Calculated properties

InGa3Al2N6 in Cm, -1.5% biaxial strain in the (001) plane by DFT-LDA => effective mass of electrons 0.23 m_e
WMo in Cmmm, ε_biax = -1% in the (001) plane by EAM (force field) => total energy per atom referenced to zero strain 5.180 meV atom⁻¹, average of the two in-plane principal stresses (tension taken as positive) -5.364 GPa
NbWMo2S8 in Imm2, ε_biax = +1% in the (010) plane by vdW-DF => mean density of states in a window of roughly ±0.4 eV centred on EF 0.239 states/eV per atom, total energy per atom referenced to zero strain 2.875 meV atom⁻¹, average of the two in-plane principal stresses (tension taken as positive) 2.238 GPa
NiAl5 in Immm, at 1.5 gigapascals by r2SCAN meta-GGA => theoretical energy band gap 0.00 eV